Computed values

[B3LYP-D4/C-PCM] intermediate in the aqueous cleavage of the Zr-N bond of ZrF3-NHZr(OH)3 (a cluster model of the oxidised surface of a nitride of Zr) by HF, 3 further explicit waters, etchant at 1 mol/L, a path on which the metal first binds the new group; at this point: with the bond whole and a new group other than water on the metal: d(Zr–N) for the bond to the leaving group = 2.290 Å, new Zr–O bond length = 2.260 Å, ∠(new ligand–central atom–leaving group) = 93 degrees
[RPBE + transition-state theory with r2SCAN vibrations] Cu₃Al in Pmmn, Cu self-interstitial, with lattice parameters ordered a < b (remark: the same calculation in r2SCAN missed its lab check on diffusion in compounds; the barrier is too low for transition-state theory): base-10 logarithm of the b-axis defect diffusivity in cm²/s at 300 °C = -2.2
[harmonic transition-state theory on optB88-vdW//rev-vdW-DF2] elementary step WOCl₄* + * → WOCl₃* + Cl* on W(110) (remark: the same calculation in rev-vdW-DF2 missed its lab check on barriers; it probably has a faster way to split; no saddle, as the path falls straight to the products): log10 of the reverse rate constant in s⁻¹ at 300 °C, per site at unit coverages = 2.5, log10 of the reactive uptake coefficient per gas-surface collision at T = 300 °C = 0.0
[r2SCAN + spin-orbit coupling + Boltzmann transport with a constant mean free path] YRh2Si2 in I4/mmm, r2SCAN structure (remark: the same calculation in r2SCAN missed its lab check): ordinary low-field Hall coefficient RH for B ∥ a at 295 K (negative for electrons) = 4.43 ×10⁻¹⁰ m³/C, ordinary weak-field Hall coefficient at 295 K with the field along the c axis (negative for electron-like carriers) = 2.48 ×10⁻¹⁰ m³/C, direction-averaged ordinary low-field Hall coefficient RH at 295 K (negative for electrons) = 3.78 ×10⁻¹⁰ m³/C
[r2SCAN on HSE06 geometries] InGaZnO₄ in P2/m, Zn-site Li next to O-site N, Ga/Zn row ordering, +1 charge state, spin-1/2, at the oxygen site with 2 Ga and 2 Zn neighbors at 2.03 Å on average, near-C1 symmetry (remark: this charge is never the stable one): net spin magnetization summed over all Ga sites = 0.01 electrons, net spin magnetization summed over all In sites = 0.00 electrons, net spin magnetization summed over all Li sites = 0.00 electrons, net spin magnetization summed over all N sites = 0.51 electrons, net spin magnetization summed over all O sites = 0.44 electrons, net spin magnetization summed over all Zn sites = 0.04 electrons
[one-shot HSE06 on r2SCAN+rVV10 orbitals and geometries] isolated slab with 8 metal-atom layers built from bulk ferroelectric Pca21 Hf₀.₅Zr₀.₅O₂ in the (010) orientation, polarization along the c axis, alternating Hf/Zr layers, coverage of 2 H₂O per 27 Å² on each surface (remark: not checked against measurements; sensitive to the arrangement of H; the k-mesh can miss a band edge): χ (bulk CBM, two-surface average) = 1.94 eV
[r2SCAN] amorphous indium gallium zinc oxide with an atomic ratio of In:Ga:Zn = 1:3:2, O atom (bonded to 1 In, 1 Ga and 1 Zn; 3.21 Å from the defect) (the lower in coupling of 2 such) at an O vacancy (charge +2; the missing O was bonded to 2 Ga and 1 Zn; nearest metals Ga at 2.3 Å, Zn at 2.7 Å, Ga at 3.2 Å, Ga at 3.4 Å and Zn at 3.5 Å) (remark: such values missed their lab check; a learned potential made the glass): NQCC C_Q for ¹⁷O = 4.20 MHz, EFG asymmetry parameter η = 0.50
[rev-vdW-DF2] clean cobalt (0001) surface, ordered monolayer of the amine C18H39N (R-NH2 → RNH2*, R = octadecyl), molecules packed at 5.44 per nm², 2 to a cell (remark: this kind of calculation missed its lab check): molecular layer thickness, taken as the vertical distance from the uncoated surface's top atom to the layer's top atom, H not counted = 23.8 Å
[LC-ωPBE-D3(BJ)/SMD//B3LYP-D4 with no outer waters] aqueous conversion of [WO2(H2PO4)(OH)(H2O)2] (distorted octahedral, singlet, ligand bound by 1 phosphoryl O, protonated at phosphoryl O ×2) to [WO2(H3PO4)(OH)2(H2O)] (octahedral, singlet, ligand bound by 1 phosphoryl O, protonated at phosphoryl O ×3), balanced by liquid water; ligand, in any protonation state: phosphate (remark: not checked against measurements): Gibbs energy change under standard-state conditions at 25 °C = 7.5 kJ mol⁻¹
[detailed balance with unit sticking on optB88-vdW//rev-vdW-DF2] Cl adatom on Si-terminated PtSi(011) (b < a < c setting) (remark: the same calculation in rev-vdW-DF2 missed its lab check on binding energies): log10 of the desorption rate constant in s⁻¹ at 200 °C = -25.7, log10 of the desorption rate constant in s⁻¹ at 300 °C = -18.8, log10 of the desorption rate constant in s⁻¹ at 400 °C = -13.9
[PBE0-D3(BJ)] gaseous MoMe6: magnitude of the dipole moment = 1.35 D, HOMO eigenvalue = -6.95 eV, calculated HOMO-LUMO energy gap = 4.88 eV, zero-point vibrational correction = 570.8 kJ mol⁻¹, standard molar entropy at 298 K = 447 J/(mol K), harmonic frequency of the strongest IR band = 3176 cm-1
[ωB97M-V//ωB97X-D3(BJ)] gaseous MoOS2, name: oxodisulfidomolybdenum (remark: not checked against measurements): VIE = 9.31 eV, EA (vertical) = 3.28 eV, EA (adiabatic) = 3.66 eV, VDE of the anion = 4.01 eV